DFT results

| Compound | System | Method | Remark | Change in E_ads with respect to the pristine surface (positive = less strongly bound) [eV] |
|---|---|---|---|---|
| atomic H adsorbed on Ru(0001) precovered with 3.8 CO per nm² | 1.59 nm² cell | r2SCAN+rVV10//rev-vdW-DF2 | the same calculation in rev-vdW-DF2 missed its lab check on clean surfaces; the clean surface's cell may differ in width | 0.07 |
| H2 on H/Mo(321) at an H precoverage of 13.5 atoms/nm² | 1.11 nm² cell | rev-vdW-DF2 | this method missed its lab check on clean surfaces; it may split as it lands | 0.23 |